DFT results

With PBEsol, we obtain for AlCr3Mn2S8 (No. 166) a largest spin moment on one atom of 3.898 μB.